* Ge substituting for Cu at the (112)[1-10] symmetric tilt grain boundary in θ-CuAl2, substituting for Cu 1.5 Å from the boundary plane, one solute atom per 0.83 nm²: DFT (r2SCAN) (remark: not checked against measurements) ΔE_seg from a substitutional site in bulk CuAl2 (negative = attractive) 0.10 eV
* Cu substituting for Al at the coincidence interface of Al-terminated θ-CuAl2(001) with O-terminated α-quartz SiO2(0001), substituting for Al 1.6 Å from the interface plane, one antisite atom per 1.08 nm², matched at 3:5 surface cells, rotated by 15°, SiO2 strained by 3.5% and -0.4%: DFT (r2SCAN) (remark: not checked against measurements; an idealized interface, with no sites tried inside the SiO2; the partner has distorted; a lower structure may exist) ΔE_seg from a substitutional site in bulk CuAl2 (negative = attractive) -0.47 eV